Computed values

Calculations on a lithium-on-copper substitution in orthorhombic AgCuIn4 (Fmmm) (site fraction 1/4) with PBEsol yield a substitution energy of -0.48 eV. Calculations on a niobium-on-zirconium substitution in tetragonal HfZrMoZn (P4mm) (site fraction 1/8) with GAM (remark: doubtful: it includes the strain energy of another functional's geometry) yield a substitution energy of 0.16 eV. Calculations on a neutral hydrogen interstitial in tetragonal AgCu2AsS4 (I-42m) (40 atoms/cell) with r2SCAN+D4 yield a calculated widest gap near the Fermi level of 0.493 eV and a calculated gap between filled and empty levels of 0.000 eV. Calculations on the (110) surface of Sr2ZnPAs (Cmc21) (12.2 Å film) with HISS yield a calculated smallest direct gap of 1.429 eV.